{"compound": "Nb5Te4", "space_group": "I4/m", "method": "r2SCAN", "average interband ε2 from 800 to 2500 nm": 35.7, "average 700–1350 nm optical absorption per particle volume for a small spherical nanoparticle in water [μm² per μm³]": 6.5, "average 400–700 nm optical absorption per particle volume for a small spherical nanoparticle in water [μm² per μm³]": 15.2}
{"compound": "YCH", "space_group": "C2/m, #12", "method": "r2SCAN", "volume [A^3/atom]": 13.0}